compound & space group & theory & ΔH$_{f}$ [eV/atom] \\
\hline
RhAl$_{2}$ & No. 225 & rSCAN & -0.73 \\